First-principles data

Compound & Symmetry & Theory & Remark & Calculated largest spacing between adjacent energy levels near the Fermi level [eV] & Calculated gap between the highest occupied and lowest unoccupied levels [eV] \\
\hline
NbGaF6 & #149 & HSE12s & - & 4.913 & 4.913 \\
Ge & - & PBE0 & doubtful: the k-points may have missed a band edge, or a crossing of bands & 1.654 & 1.654 \\